DFT results

r²SCAN gives amorphous In0.38Sn0.35Zn0.27O1.54 (remark: a learned potential made the glass) an εs of 14.9.
r2SCAN with HSE06's shift gives amorphous Ge0.09Te0.21Se0.7 (remark: a learned potential made the glass) an index of refraction at 1550 nm of 3.058.
r2SCAN with HSE06's shift predicts that amorphous Si0.33Te0.06Se0.61 (remark: a learned potential made the glass; this method failed a lab check: Tauc gap, between like materials) has a calculated E_Tauc of 2.35 eV.
r²SCAN predicts that amorphous Si0.39Ge0.35B0.26O1.87 (remark: a learned potential made the glass) has an εs of 4.41.